crystal  space group  case  method  remark  result
ZrTi$_{2}$HfO$_{8}$  No. 82  -  GGA-PBEsol  -  formation enthalpy -3.38 eV atom⁻¹
ClKORb₂  Cmcm, #63  -  r2SCAN+D4  -  conduction-band effective mass 0.42 m_e
Ir$_{3}$Ca$_{2}$Si  No. 166  As$_\text{Si}$, 1 out of 4  DFT-LDA  -  density of electronic states g(E) within roughly 0.4 eV on either side of the Fermi level 0.627 states/eV per atom
TaBa$_{2}$O$_{4}$  No. 139  (001) surface plane, 6.6 Å slab  SevenNet-0 (machine-learned potential)  -  specific surface energy 0.13 J/m2
Ag$_{5}$IrSc$_{6}$  No. 65  (010) surface plane, 14.3 Å slab  r²SCAN  -  specific surface energy 1.21 J/m2
Tl$_{2}$CoGeO$_{6}$  No. 146  -  N12  -  density of electronic states g(E) within roughly 0.4 eV on either side of the Fermi level 0.321 states/eV per atom; DOS spin polarization near E$_{F}$ -69.28 %; largest single-site spin moment (m$_{max}$) 2.524 μB
Zn$_{4}$Ni$_{4}$AuPd$_{7}$  No. 71  dopants on nearby sites  r²SCAN  -  density of electronic states g(E) within roughly 0.4 eV on either side of the Fermi level 0.606 states/eV per atom; DOS spin polarization near E$_{F}$ -58.39 %; total spin moment per cell 7.895 μB; largest single-site spin moment (m$_{max}$) 0.922 μB
ZrAsS  No. 71  -  r2SCAN+SOC  doubtful: it includes the strain energy of another functional's geometry  formation enthalpy -1.44 eV atom⁻¹